1. initially clean Pd(111) after adsorption of 1.3 O atoms per nm², 0.79 nm² cell: r2SCAN+rVV10 (remark: from a provisional projection; its electronic state is in doubt; r2SCAN+rVV10's magnetism here may be an artefact) ICOHP_avg,before of retained Pd–Pd back bonds for surface Pd that ends up bonded to 1 added O -0.91 eV, bond-averaged ICOHP for intact back bonds from surface Pd with 1 added O to neighboring Pd, after modification -0.77 eV